First-principles data

Crystal, Space group, System, Theory, Remark, Fermi contact hyperfine coupling of ¹²⁵Te [MHz], Anisotropic ¹²⁵Te hyperfine constant b (A∥ = a + 2b) [MHz]
monoclinic HfO2, P21/c, "Te on O's site, charge -1, spin 1/2, on the O site with 3 Hf at a mean 2.08 Å, about C1 symmetry, nucleus: Te with 4 Hf at 2.58 to 2.91 Å and 4 O at 2.68 to 2.95 Å, part of the defect, 2.58 Å from the atom with the most spin", r2SCAN on HSE06 geometries, the isotropic part lacks core polarization; in a test radical the isotropic part was over 25% off the all-electron value, 64.2, 4.31